Simulation summary

DFT-r2SCAN predicts that Al4Ga2PdCa (space group P4/mmm) has a shear modulus of 47.2 GPa, a Young's modulus E of 120 GPa, a Poisson coefficient of 0.27, a mass density of 4.41 g/cm^3, a bulk modulus of elasticity of 85.5 GPa and a universal elastic anisotropy (A_U) of 0.51. DFT-r2SCAN gives In4Mg5 (space group I4/mmm) a shear modulus of 14.7 GPa, a Young's modulus E of 39.9 GPa, a Poisson coefficient of 0.35, a mass density of 4.64 g/cm^3, a bulk modulus of elasticity of 45.7 GPa and a universal elastic anisotropy (A_U) of 0.36. DFT-r2SCAN predicts that In2PtLa (space group Cmcm) has a shear modulus of 30.8 GPa, a Young's modulus E of 82.4 GPa, a Poisson coefficient of 0.34, a mass density of 9.84 g/cm^3, a bulk modulus of elasticity of 82.4 GPa and a universal elastic anisotropy (A_U) of 1.4. DFT-r2SCAN gives Sc3TiTa3N8 (space group R-3m) a shear modulus of 181 GPa, a Young's modulus E of 440 GPa, a Poisson coefficient of 0.21, a mass density of 8.30 g/cm^3, a bulk modulus of elasticity of 254 GPa and a universal elastic anisotropy (A_U) of 0.10. DFT-r2SCAN predicts that Rh8Ca3B6 (space group Fmmm) has a shear modulus of 95.6 GPa, a Young's modulus E of 244 GPa, a Poisson coefficient of 0.28, a mass density of 7.36 g/cm^3, a bulk modulus of elasticity of 181 GPa and a universal elastic anisotropy (A_U) of 0.14. DFT-r2SCAN predicts that Ba4YMg5 (space group P4/mmm) has a shear modulus of 13.2 GPa, a Young's modulus E of 32.4 GPa, a Poisson coefficient of 0.23, a mass density of 3.28 g/cm^3, a bulk modulus of elasticity of 20.0 GPa and a universal elastic anisotropy (A_U) of 1.9. r²SCAN+U predicts that Ba2MnV2O8(OH) (space group P21/m) has a shear modulus of 37.9 GPa, a Young's modulus E of 98.1 GPa, a Poisson coefficient of 0.29, a mass density of 4.66 g/cm^3, a bulk modulus of elasticity of 78.0 GPa and a universal elastic anisotropy (A_U) of 0.39. DFT-r2SCAN predicts that RhLa2Ge (space group Amm2) has a shear modulus of 16.4 GPa, a Young's modulus E of 45.6 GPa, a Poisson coefficient of 0.39, a mass density of 7.40 g/cm^3, a bulk modulus of elasticity of 65.4 GPa and a universal elastic anisotropy (A_U) of 1.7. DFT-r2SCAN predicts that Rh2MgSc (space group P4/mmm) has a shear modulus of 66.4 GPa, a Young's modulus E of 172 GPa, a Poisson coefficient of 0.29, a mass density of 7.32 g/cm^3, a bulk modulus of elasticity of 138 GPa and a universal elastic anisotropy (A_U) of 0.01. r²SCAN+rVV10 predicts that P-AuBr has a shear modulus of 8.4 GPa, a Young's modulus E of 22.2 GPa, a Poisson coefficient of 0.32, a mass density of 8.45 g/cm^3, a bulk modulus of elasticity of 20.3 GPa and a universal elastic anisotropy (A_U) of 0.82. Measurements on AuBr (phase not stated) find a density of 7.9 g/cm³. DFT-r2SCAN gives AlBiO4 (space group Cmmm) a shear modulus of 101 GPa, a Young's modulus E of 259 GPa, a Poisson coefficient of 0.28, a mass density of 7.44 g/cm^3, a bulk modulus of elasticity of 193 GPa and a universal elastic anisotropy (A_U) of 1.5. DFT-r2SCAN predicts that IrNdBa2O6 (space group Fm-3m) has a shear modulus of 62.2 GPa, a Young's modulus E of 163 GPa, a Poisson coefficient of 0.31, a mass density of 7.60 g/cm^3, a bulk modulus of elasticity of 145 GPa and a universal elastic anisotropy (A_U) of 1.4. DFT-r2SCAN predicts that GaRu2B (space group Cmcm) has a shear modulus of 127 GPa, a Young's modulus E of 329 GPa, a Poisson coefficient of 0.29, a mass density of 9.93 g/cm^3, a bulk modulus of elasticity of 264 GPa and a universal elastic anisotropy (A_U) of 0.04. r²SCAN+rVV10 gives K3AsS4 (space group Pnma) a shear modulus of 11.4 GPa, a Young's modulus E of 28.9 GPa, a Poisson coefficient of 0.27, a mass density of 2.42 g/cm^3, a bulk modulus of elasticity of 20.6 GPa and a universal elastic anisotropy (A_U) of 0.24. r²SCAN+rVV10 predicts that InAg2Te3 (space group Cc) has a shear modulus of 8.2 GPa, a Young's modulus E of 23.1 GPa, a Poisson coefficient of 0.42, a mass density of 6.11 g/cm^3, a bulk modulus of elasticity of 46.3 GPa and a universal elastic anisotropy (A_U) of 1.6. DFT-r2SCAN gives CaLa2Rh2 (space group P4/mbm) a shear modulus of 16.4 GPa, a Young's modulus E of 45.4 GPa, a Poisson coefficient of 0.38, a mass density of 6.87 g/cm^3, a bulk modulus of elasticity of 65.8 GPa and a universal elastic anisotropy (A_U) of 0.49. r²SCAN+rVV10 gives PbIBr (space group Pnma) a shear modulus of 10.6 GPa, a Young's modulus E of 26.9 GPa, a Poisson coefficient of 0.27, a mass density of 6.81 g/cm^3, a bulk modulus of elasticity of 18.9 GPa and a universal elastic anisotropy (A_U) of 0.82. DFT-r2SCAN predicts that Zn3CrZr4 (space group P4/mmm) has a shear modulus of 47.8 GPa, a Young's modulus E of 125 GPa, a Poisson coefficient of 0.31, a mass density of 6.94 g/cm^3, a bulk modulus of elasticity of 107 GPa and a universal elastic anisotropy (A_U) of 1.2. DFT-r2SCAN predicts that Al2Zn2Ba (space group I4/mmm) has a shear modulus of 30.2 GPa, a Young's modulus E of 75.8 GPa, a Poisson coefficient of 0.26, a mass density of 4.69 g/cm^3, a bulk modulus of elasticity of 51.8 GPa and a universal elastic anisotropy (A_U) of 0.27. DFT-r2SCAN gives FeMnSi2 (space group P4/mmm) a shear modulus of 116 GPa, a Young's modulus E of 299 GPa, a Poisson coefficient of 0.29, a mass density of 6.66 g/cm^3, a bulk modulus of elasticity of 239 GPa and a universal elastic anisotropy (A_U) of 0.04. DFT-r2SCAN gives Cu2ZnZrS4 (space group I-42m) a shear modulus of 18.4 GPa, a Young's modulus E of 51.3 GPa, a Poisson coefficient of 0.39, a mass density of 4.31 g/cm^3, a bulk modulus of elasticity of 79.2 GPa and a universal elastic anisotropy (A_U) of 0.76. DFT-r2SCAN gives ZnPd2Sc (space group I4/mmm) a shear modulus of 52.1 GPa, a Young's modulus E of 139 GPa, a Poisson coefficient of 0.33, a mass density of 8.60 g/cm^3, a bulk modulus of elasticity of 140 GPa and a universal elastic anisotropy (A_U) of 1.2. DFT-r2SCAN gives Al2Ni9Sb (space group P4/mmm) a shear modulus of 101 GPa, a Young's modulus E of 259 GPa, a Poisson coefficient of 0.28, a mass density of 8.48 g/cm^3, a bulk modulus of elasticity of 197 GPa and a universal elastic anisotropy (A_U) of 0.43. DFT-r2SCAN predicts that SrCoC (space group P21/c) has a shear modulus of 43.9 GPa, a Young's modulus E of 113 GPa, a Poisson coefficient of 0.29, a mass density of 5.49 g/cm^3, a bulk modulus of elasticity of 78.9 GPa and a universal elastic anisotropy (A_U) of 1.7.